Calculated properties

The reaction O-H* + V(NEtMe)4 → O-V(NEtMe)3* + HNEtMe (first ligand exchange) on α-cristobalite SiO2(101) surface with a single-silanol density of 4.9 nm⁻² (1.63 nm² surface cell) was studied in r2SCAN+rVV10 (remark: this method missed its lab check on barriers; a barrierless path may exist; a higher saddle may lie on the way; other bonds change too; the saddle covers only a later part of the step), where its max(E_j − E_i) over all states i and later states j of the reaction path, including the desorbed state equals 0.65 eV.
Within HSE06, Ga vacancy near the pseudomorphic Al0.25Ga0.75N/GaN(0001) interface (6.2 Å deep in GaN from interface 1, the Ga-polar (0001) face of GaN in contact with Al0.25Ga0.75N, 4-fold N coordinated) (remark: one site in one model; the defect moves or rebonds away from this site; this method missed its lab check; includes rebonding) is found to have a configuration-coordinate difference ΔQ between the +3 and 0 charge states of 11.7 amu^½ Å.
SiH2I2 + SiF2 → SiHF2SiHI2 (insertion, gas phase) was studied in r2SCAN-D4//ωB97X-D3(BJ) (remark: the same calculation in ωB97M-V missed its lab check on activation energies), where its Δ‡H at 298 K (singlet PES, referenced to separated reactants) equals 71.1 kJ/mol.
Within r2SCAN, Sc- and Mo-codoped o-Hf0.5Zr0.5O2 (Pca2₁), Sc at 12.5% and Mo at 6.25% of the cation sublattice (all stresses relaxed to zero, one SQS model Hf13Zr13Sc4Mo2O64, homogeneous (not domain-wall) switching with polar and spacer layers swapped) (remark: not checked against measurements; another path to the same state is lower) is found to have a transition-state energy for polarization switching, relative to the initial polar state of 36.5 meV per formula unit.
Within HSE06 on r2SCAN geometries, an extra Ir atom in borosilicate glass with four B to 15 Si (charge -1, Fermi level at mid-gap, mean over cells' lowest sites) (remark: not checked against measurements; the glass is a bond-switching model) is found to have a solution energy with a gas-phase Ir atom as reference of -0.21 eV.
OH adsorbate on a clean IrO2(110) substrate (intact molecule, surface coverage 0.83 nm^-2) was studied in rev-vdW-DF2 (remark: the thin slab distorts), where its shortest O_ads–Ir_surf bond distance equals 1.93 angstrom.
Within B3LYP-D4/C-PCM with no outer waters, [Ge(C4H5O5)(OH)3] in water (tetrahedral, singlet, ligand bound by 1 alcohol O, protonated at carboxyl O ×2; ligand, in any protonation state: L-malate) is found to have an internuclear distance between the most positively charged H and the O bonded to it of 0.974 angstrom, an E_ZPE of 371.4 kJ/mol and a germanium coordination number (CN) of 4.
Within PBEsol on rescaled r2SCAN geometries, decohesion at a (111) layer of tantalum atoms substituting for rhodium in rhodium metal (space group Fm-3m) (1 Ta per 4 primitive in-plane unit cells (planar density 4.0 × 10¹⁴ cm⁻²), electrically neutral cell, fracture plane between layers initially 2.19 Å apart) (remark: the same calculation in r2SCAN missed its lab check; may be of another magnetic state) is found to have an E_seg per Ta atom (bulk → relaxed cleavage surface, negative values weaken cohesion) of 0.39 eV and a relative change in relaxed work of separation with respect to the pure crystal of 5.1 %.
Within PBE0-D3(BJ)//ωB97X-D3(BJ), the product complex of the gas-phase protolysis WCl4F + HF → WCl3F2 + HCl (doublet) (remark: not checked against measurements; strong spin-orbit coupling is left out) is found to have a 298 K enthalpy referenced to the isolated reactants of -43.8 kJ/mol.
Within binary-encounter-Bethe (BEB) theory on G0W0 levels//ωB97X-D3(BJ), gaseous N2F2 (name: difluorodiazene) (remark: not checked against measurements) is found to have an electron kinetic energy at the ionisation cross-section peak (E_peak) of 112 eV.
Within PBEsol on r2SCAN geometries, an extra Zn atom in amorphous Ti38B25N37 (relaxed from the largest voids, mean over sites) (remark: the same calculation in r2SCAN missed its lab check; a learned potential made the glass; some hops end in hardly any well; single hops understate the barrier to diffusion) is found to have a min E_m (single hop) of 0.96 eV and a solution energy at the transition state of the lowest-barrier hop (bulk Zn reference) of 1.95 eV.
Within transition-state theory with Eckart tunneling on PW6B95-D3(BJ)//ωB97X-D3(BJ), the gas-phase protolysis Pt(acac)2 + H2O2 → Pt(acac)(OOH) + Hacac (Hacac: acetylacetone (enol), acac: acetylacetonate) (remark: the same calculation in ωB97M-V missed its lab check on rates; in ωB97M-V at 300 °C it's limited by the products' separation, so only an upper bound; part of the path wasn't followed, so the barrier may be higher; a far lower saddle may exist; a second search found a slower path, over a saddle) is found to have a log10 k at 100 °C (high-pressure limit, k in cm³ molecule⁻¹ s⁻¹) of -25.0, a log10 k at 200 °C (high-pressure limit, k in cm³ molecule⁻¹ s⁻¹) of -21.2, a log10 k at 300 °C (high-pressure limit, k in cm³ molecule⁻¹ s⁻¹) of -18.8 and a log10 k at 400 °C (high-pressure limit, k in cm³ molecule⁻¹ s⁻¹) of -17.6.
Zr(NMe2)4 adsorbed on fluorinated anatase TiO2(101), with 5.2 terminal F and 5.2 bridging F per nm² (intact molecule, surface coverage 0.86 nm^-2) was studied in rev-vdW-DF2//r2SCAN+rVV10 (remark: not checked against measurements; the gap nearly closes, so it's sensitive to the cell and method; at best metastable, as a reacted form is lower in r2SCAN+rVV10), where its E_slab+ads − E_slab − E_ads,free equals -1.83 eV.
Within optB88-vdW on rev-vdW-DF2 geometries, an ordered monolayer of the amine C6H7N (R-NH2 → RNH2*, R = phenyl) on bare θ-TaN(0001), ending in Ta (surface density 3.84 molecules per nm², 2 in each cell) (remark: this kind of calculation missed its lab check; such changes were mostly too negative; noisy by about 0.05 eV; a ring has leant over, and binds through its carbons) is found to have a WF shift vs. uncoated substrate of -2.35 eV.
Within r2SCAN on HSE06 geometries, Hg on Al's site in wurtzite AlN (space group P63mc) (charge +1, spin 1, about Cs symmetry, nucleus: Al with 4 N at 1.87 to 1.90 Å, 3.84 Å from the atom with the most spin, mean of 2 alike) is found to have a ²⁷Al quadrupolar coupling constant of -2.89 MHz and an integrated spin magnetization in the atom's Voronoi volume of 0.004 electrons.
solid Sm(diglyme)(hfac)3 (disordered molecular crystal modeled as ordered, space group P21/c, 4 formula units in the primitive cell) was studied in r2SCAN-D4//rev-vdW-DF2 (remark: the same calculation in rev-vdW-DF2 missed its lab check on differences between like compounds), where its electronic sublimation energy (no vibrational corrections) equals 149.8 kJ/mol, its subl. enthalpy (298 K, ΔE_static − 2RT approximation) equals 144.9 kJ/mol and its static sublimation energy (D4 dispersion term only) equals 88.4 kJ/mol.
The [1-11]-oriented step edge on the (110) face of tungsten disilicide (C11b structure, unreconstructed single-layer step on the vicinal (4 3 -1) surface, 13.7 Å terraces, second-lowest-energy edge termination (PBEsol, midway chemical potentials), least-coordinated atom Si with 5 neighbours, 1 excess Si atom per period relative to bulk plus terraces) was studied in LDA on rescaled PBEsol geometries (remark: the same calculation in r2SCAN+rVV10 missed its lab check), where its step-edge formation energy per repeat (Δμ at the centre of the window between the elemental limits) equals 531 meV, its formation energy per unit length of step edge (chemical potentials centered between the pure-element bounds) equals 117.8 meV/Å, its E_step per period (W-rich, μ_W = μ of pure W) equals 855 meV and its E_step per period (Si-rich, μ_Si = μ of pure Si) equals 206 meV.
Mo_i diffusion in hafnium diboride (space group P6/mmm) was studied in r2SCAN (remark: not checked against measurements; may not be converged with the cell's size; a lower path may be missing), where its formation energy of the highest transition state for Mo migration, referenced to bulk Mo equals 15.26 eV.
Within HSE06, Ni on Mg's site in MgO (space group Fm-3m) (charge -1, spin 1/2, about D2h symmetry, nucleus: Mg with 6 O at 2.05 to 2.11 Å, 4.2 Å from the atom with the most spin, mean of 2 alike) (remark: the isotropic part lacks core polarization) is found to have a ²⁵Mg isotropic hyperfine coupling constant of -1.65 MHz and an axial component b of the ²⁵Mg hyperfine tensor (A_∥ = A_iso + 2b) of -0.17 MHz.
F-substituted α-Ga2O3 (R-3c, 1.04% F on the O site, 6.5×10²⁰ cm⁻³) (regularly spaced neutral dopants, constrained to the pristine r2SCAN cell, no SO coupling) was studied in LAK on r2SCAN geometries (remark: not checked against measurements), where its v_doped/v_undoped (band velocity at the Fermi surface, supercell folding corrected) equals 1, its Bloch character of the unfolded band at the Fermi energy equals 99 %, its F contribution to the band at the Fermi level equals 0.4 % and its host band weight on the substitution site before doping (at the Fermi surface) equals 0.5 %.
Within optB86b-vdW on r2SCAN geometries, the Nb interstitial (Nb_i) in TiTaN2 (space group I41/amd) (chemically ordered alloy) (remark: not checked against measurements; it pushes an atom of Ti off its site) is found to have a dissolution energy of Nb, referenced to bulk Nb of 8.24 eV.
MgZnO2 (Pmc2₁) containing 6.6×10²⁰ cm⁻³ Sn dopants on Mg sites (Sn occupancy of 3.12% of the Mg sites) (non-SOC calculation, ordered alloy host at its undoped r2SCAN lattice constants, periodic neutral impurity array) was studied in TASK on r2SCAN geometries (remark: not checked against measurements), where its change in VBM energy due to doping, with the host atom cores as reference equals -0.003 eV, its Bloch spectral weight of the VB edge equals 95 %, its Sn share of the VB edge equals 0.0 %, its ΔE_C on doping (host-core aligned) equals 0.198 eV, its spectral weight P_Km(k) of the conduction band edge state equals 86 % and its Sn-projected weight of the conduction-band edge equals 4.4 %.
An O atom (bonded to 3 In; 2.71 Å from the defect) at an O vacancy holding one H (charge -1; as H on metal; the missing O was bonded to 4 In; nearest metals In at 1.9 Å, In at 2.2 Å, In at 2.4 Å, In at 2.4 Å and In at 3.4 Å) in amorphous In2O3 was studied in LAK on r2SCAN geometries (remark: such values missed their lab check; a learned potential made the glass; it may ionize in a larger cell; metals trap two of the electrons, and in HSE06 such forms are almost never as stable as charge +1; includes a lasting rearrangement of the glass), where its C_Q (e²qQ/h) of ¹⁷O equals 4.41 MHz.
Within r2SCAN, a three-coordinate Ge site (all three neighbors Si) close to the interface in SiO2-covered unstrained Si0.75Ge0.25(001) (0.5 Å into the Si0.75Ge0.25 from interface 2, total charge +1, reaction: Ge-H → bare Ge + H in a nearby bond) (remark: one path at one site in one model; the same calculation in HSE06 missed its lab check) is found to have a transition-state energy relative to the neutral passivated site and a hole at the valence-band top of Si0.75Ge0.25 of 2.46 eV.
Within r2SCAN ΔSCF on r2SCAN+rVV10 geometries, a C atom (bonded to 3 H and N; one of 6 alike) of intact adsorbed ZrCp(NMe2)3 on bare C54-TiSi2(001) (coverage 0.64 per nm²) (remark: its lab check passed, but had no case like this; the thin slab distorts; the surface is metastable, as it has a lower form; at best metastable, as a reacted form is lower) is found to have a C 1s core-level binding energy (CLBE, Fermi-level reference, aligned to one measured peak) of 285.93 eV.
Within r2SCAN+rVV10 on r2SCAN geometries, a-SiO2 with one OH per six Si and one extra Co atom (averaged over the lowest-energy site in each cell) (remark: not checked against measurements; the glass is a bond-switching model; charge or spin leaves the guest in some cells; inside a band) is found to have a charge-state transition level (3+/2+) referenced to the VBM of -1.39 eV.
Within rev-vdW-DF2 on r2SCAN+rVV10 geometries, one HCl molecule in amorphous phase of GeS2 (lowest-energy interstitial site of one cell, centre 3.56 Å from the nearest pristine host atom, shortest contact with the host H···S 2.37 Å) (remark: not checked against measurements; a learned potential made the glass; for the intact gas, which may also react with the glass) is found to have an energy of solution from the gas phase (negative if energetically favourable) of -0.47 eV.
An In atom (bonded to 5 O at 2.08 to 2.22 Å) in amorphous In-Ga-Zn oxide (In:Ga:Zn = 3:1:1) (defect-free, quenched sample 5) was studied in r2SCAN (remark: such values missed their lab check, which had only other elements; a learned potential made the glass), where its C_Q(¹¹⁵In) equals 366 MHz and its asymmetry parameter of the nuclear quadrupole interaction equals 0.44.
Within optB88-vdW//rev-vdW-DF2, the reaction PtCl2(CO)2* → PtCl2(CO)* + CO* on Si-terminated PtSi(011) (axes b < a < c) precovered with 5.7 Cl per nm² (surface cell area 1.58 nm²) (remark: the same calculation in rev-vdW-DF2 missed its lab check on clean surfaces' barriers; the saddle has no imaginary mode on a rigid slab; the surface itself rearranges; the layer rearranges into a higher form than its reference, and a lower one may exist) is found to have a barrier height from the adsorbed reactant to the transition state of 1.14 eV and an energy of the activated complex relative to the reactant in the gas phase of 0.55 eV.
Ru on Zr's site in monoclinic ZrO2 (space group P21/c) (charge -1, spin 1/2, about C1 symmetry, nucleus: O with 3 Zr at 2.13 to 2.28 Å and 1 Ru at 2.23 Å, 2.23 Å from the atom with the most spin) was studied in PBEsol on HSE06 geometries, where its a_iso(¹⁷O) equals -5.89 MHz, its uniaxial hyperfine constant b of the oxygen-17 nucleus (A∥ = a + 2b) equals -2.37 MHz, its quadrupolar coupling constant χ of oxygen-17 equals -2.21 MHz and its integrated spin magnetization in the atom's Voronoi volume equals 0.015 electrons.
Within one-shot HSE06 on r2SCAN+rVV10 orbitals and geometries, a theta-Al2O3 (001) slab model (space group C2/m, 3 cation layers, no substrate) (indices based on a 11.8 × 2.9 × 5.6 Å unit cell, bare surfaces) (remark: not checked against measurements; it may have no barrier to the lower form; only metastable) is found to have a surface energy per unit area (mean of both faces) of 1.9 J/m^2 and an energy referenced to corundum-structured α (R-3c) bulk of 726.8 meV per cation.
Within r2SCAN+rVV10, one NH3 molecule in amorphous SiOₓ with x = 1.75 (modelled as Si40O70) (at one cell's lowest site, centred 2.69 Å from the nearest atom of the undisturbed glass, closest contact N to Si 2.46 Å, at rest) (remark: the glass is a bond-switching model) is found to have a total Bader charge of the molecule of 0.08 e, a longest molecular bond length of 1.022 angstrom, a displacement of the most displaced atom of the amorphous host of 0.16 angstrom and a strain energy of the glass network of 0.24 eV.